crystal, symmetry, system, functional, remark, result
rhombohedral Sc7Co8Sn7, R3, -, r2SCAN meta-GGA, -, enthalpy of formation -0.4 eV/atom
triclinic Hf7AsO16, P1, -, r2SCAN meta-GGA, -, mass per unit volume 9.47 g/cm3; energy relative to the most stable decomposition products 52 meV per atom; energy of cohesion 7.31 eV/atom
tetragonal GdZr6MoO16, I422, -, r2SCAN meta-GGA, -, mean atomic volume 11 Å³/atom
monoclinic ordered NaGa0.5Al0.5O2, Pc, -, "derived from HSE06, and from the study of self-trapping (r2SCAN+rVV10, with the carrier's self-interaction removed), with any spin-orbit correction", -, "calculated energy gap, corrected for any spin-orbit coupling, minus the depth of the self-trapped hole (STH) state measured from the VBM 3.38 eV"
orthorhombic Fe5Al3, Cmmm, H_i, r2SCAN meta-GGA, -, H-induced change in net cell magnetic moment (one atom added) -0.57 μ_B; total moment difference M_tot(host) − M_tot(host + one H atom) 0.57 μ_B
Ir3Ge7-type Mo3Sb7, -, -, r2SCAN meta-GGA, -, enthalpy of formation 0.0 eV/atom
hexagonal Sr2(CN2)F2, P6_3/mmc, -, r2SCAN+rVV10, -, mean atomic volume 17 Å³/atom
MgSnO3, P-31c, -, DD-RSH-CAM with spin-orbit coupling, -, calculated excess of the smallest direct bandgap over the fundamental bandgap at the DD-RSH-CAM level 0.05 eV
orthorhombic VRu2Ir, Cmcm, -, "r2SCAN, from the Fermi surface", -, average plasma frequency 4.72 eV
tetragonal WIr8Hg, I4/mmm, -, r2SCAN meta-GGA, -, mass per unit volume 21.30 g/cm3; energy of cohesion 6.60 eV/atom; DOS(EF) 0.611 per eV per atom
tetragonal Ba3GeO5, I4/mcm, -, r2SCAN meta-GGA, -, net spin moment 0.0 μB/atom
orthorhombic YInAl2O6, Pmn2_1, -, DD-RSH-CAM with spin-orbit coupling, -, calculated energy band gap 6.2 eV
hexagonal Sc2TaAlC2, P6_3/mmc, He_i, r2SCAN meta-GGA, -, binding energy of a single interstitial He atom -1.21 eV; excess volume of the cell with one added He atom over the pristine cell 4.8 Å³; He-induced change in net cell magnetic moment (one atom added) 0.00 μ_B
hexagonal Ga2AlS4, P6_3/mmc, -, r2SCAN+rVV10, -, enthalpy of formation -0.9 eV/atom
tetragonal Cu2SiF6, I4/m, -, r2SCAN+U, -, net spin moment 0.0 μB/atom
orthorhombic Mg5Zn2O7, Cmc2_1, (7 1 0) slab, r2SCAN meta-GGA, -, γ_surf 1.4 J/m^2
orthorhombic TiNi2Pt, Cmcm, "neutral V_Ni, Ni-rich", r2SCAN meta-GGA, -, formation enthalpy 1.6 eV
Fe3Sn4, C2/m, (20-1) surface, RPBE, -, DFT-RPBE adsorption energy E_ads of O 0.33 eV; *CO adsorption energy ΔE from RPBE -1.00 eV; RPBE adsorption energy of O relative to that of CO 1.33 eV
trigonal Hf18C12Te5, P-31m, -, r2SCAN meta-GGA, with most of the surface rearranged, fractional area of the dominant set of symmetry-equivalent faces on the Wulff polyhedron 91 %; flatness of the equilibrium crystal shape 22.00; particle elongation (Gibbs–Wulff construction) 1; Wulff crystal sphericity 0.28
orthorhombic Cr2Zr2SiO12, Pbcn, -, BEEF-vdW, -, mass per unit volume 2.91 g/cm3; energy relative to the most stable decomposition products 11 meV per atom
triclinic CaTh4(AsO4)6, P1, -, a fit to the RPA's screening (on r2SCAN's bands), -, inverse screening radius 1.33 Å⁻¹
triclinic La12CuMg5Pt5TaO36, P-1, -, r2SCAN meta-GGA, -, mean atomic volume 13 Å³/atom
trigonal Sr9Lu3ScGa2O18, P-3c1, -, HSE06 hybrid DFT, -, calculated energy band gap 5.2 eV
tetragonal ScZr2NbN4, I-4m2, -, r2SCAN meta-GGA, -, K0 265 GPa